r2SCAN+rVV10 predicts that the band of the C-C stretch of CH2 bonded to C and Si (mixed with the C-C stretch of CH3 bonded to C; rock of CH3 bonded to C; one mode per cell) at the reacting site after the step O-H* + Si(nPr)Cl3 → O-Si(nPr)Cl2* + HCl on α-cristobalite SiO2(101) with 4.9 single silanols per nm² (1.6 nm² cell) (remark: the product may have lower forms) has a mean length of the bonds involved in the stretch of 1.536 Å, a Cartesian spring constant between the bonded atoms along the internuclear axis of 16.2 eV/Å² and an assigned motion's contribution to the vibrational band of 38 %.
PBEsol predicts that the band of the symmetric Rh-N stretch of NH bonded to N and two Rh (mixed with the skeletal bend at NH bonded to N and two Rh; skeletal bend at Rh bonded to N and 9 Rh; one mode per cell) at the reacting site after the step N2H4 → NHNH2* + H* (N2H4 dissociates at a bond to H) on bare (111)-oriented Rh (1.0 nm² surface cell) (remark: the product may have lower forms) has a mean length of the bonds involved in the stretch of 2.051 Å.
rev-vdW-DF2 gives the band of the Al-C stretch of C bonded to Al and O (one mode per cell) at the reacting site after the step Mo(CO)6 → Mo(CO)5* + CO* on bare (111)-oriented Al (1.1 nm² surface cell) (remark: the product may have lower forms) a mean length of the bonds involved in the stretch of 2.026 Å.
r2SCAN+rVV10 gives the band of the Si-N stretch of NH2 bonded to Si (2 modes per cell) at the reacting site after the step N-H* + Hf(NMe2)4 → N-Hf(NMe2)3* + HNMe2 on β-Si3N4(10-10) surface terminated with 4.5 NH2 and 4.5 NH per nm² (1.3 nm² surface cell) (remark: the product may have lower forms) a mean length of the bonds involved in the stretch of 1.733 Å, a Cartesian spring constant between the bonded atoms along the internuclear axis of 19.4 eV/Å² and an assigned motion's contribution to the vibrational band of 79 %.
r2SCAN+rVV10 gives the band of the symmetric Ir-C stretch of C bonded to three Ir and O (mixed with the skeletal bend at Ir bonded to C and 9 Ir; skeletal bend at Ir bonded to C, Co and 9 Ir; one mode per cell) at the reacting site after the step CoCp(CO)2 → Co(C5H5)(CO)* + CO* on bare (111)-oriented Ir (1.0 nm² surface cell) (remark: the product may have lower forms) a mean length of the bonds involved in the stretch of 2.105 Å, a Cartesian spring constant between the bonded atoms along the internuclear axis of 2.3 eV/Å² and an assigned motion's contribution to the vibrational band of 22 %.
rev-vdW-DF2 predicts that the band of the symmetric In-C stretch of CH3 bonded to In (one mode per cell) at the reacting site after the step InMe3 → InMe2* + Me* on bare (0001)-oriented Ru (1.0 nm² surface cell) (remark: the product may have lower forms) has a mean length of the bonds involved in the stretch of 2.206 Å.
rev-vdW-DF2 predicts that the band of the O-H stretch of hydrogen-bonded OH bonded to Ga and In (the lower in wavenumber of 2 such; one mode per cell) at the reacting site before the step O-SiH2(NEt2)* + H2O → O-SiH2(OH)* + HNEt2 (earlier: SiH2(NEt2)2 binds at O-H and loses NEt2 as HNEt2) on amorphous InGaZnO4 with 6.9 OH per nm² (1.2 nm² cell) (remark: one small patch, and a learned potential made the glass) has a mean length of the bonds involved in the stretch of 1.002 Å.
PBEsol gives the band of the antisymmetric Hf-O stretch of O bonded to three Hf and Si (mixed with the skeletal bend at Si bonded to three Cl and two O; one mode per cell) at the reacting site after the step O-H* + SiCl4 → O-SiCl3* + HCl on hydroxylated (-111) face of monoclinic-phase HfO2 with singly coordinated OH at 2.3 nm⁻² and bridging OH at 2.3 nm⁻² (1.3 nm² surface cell) (remark: the product may have lower forms) a mean length of the bonds involved in the stretch of 2.301 Å.
PBEsol predicts that the band of the antisymmetric Mo-N stretch of NH bonded to two Mo and N (mixed with the skeletal bend at NH bonded to two Mo and N; Mo-N stretch of NH2 bonded to Mo and N; one mode per cell) at the reacting site after the step N2H4 → NHNH2* + H* (N2H4 dissociates at a bond to H) on bare (110)-oriented Mo (1.1 nm² surface cell) (remark: the product may have lower forms) has a mean length of the bonds involved in the stretch of 2.181 Å.
PBEsol predicts that the band of the Si-N stretch of NH2 bonded to Si (one mode per cell) at the reacting site after the step NH3(g) → NH2* + H* (at the two atoms of one dimer (bare Si and bare Si)) on clean Si(001)-2×1 (2.4 nm² cell) (remark: the product may have lower forms) has a mean length of the bonds involved in the stretch of 1.728 Å.
rev-vdW-DF2 predicts that the band of the antisymmetric Si-O stretch of O bonded to C and Si (one mode per cell) at the reacting site after the step O-H* + SiPh(OMe)3 → O-SiPh(OMe)2* + MeOH on hydroxylated α-Al2O3(0001), with 15.3 bridging OH per nm² (1.4 nm² cell) (remark: the product may have lower forms) has a mean length of the bonds involved in the stretch of 1.668 Å.
rev-vdW-DF2 predicts that the band of the La-O stretch of O bonded to Hf and three La (mixed with the La-O stretch of OH bonded to three La; the lower in wavenumber of 2 such; one mode per cell) at the reacting site after the step O-H* + O-HfCl3* → (O)2HfCl2* + HCl (earlier: HfCl4 binds at O-H and loses Cl as HCl) on hydroxyl-terminated hexagonal La2O3(0001) with a surface OH density of 10.0 nm⁻² (1.2 nm² surface cell) (remark: one of several forms of this termination; the product may have lower forms) has a mean length of the bonds involved in the stretch of 2.597 Å.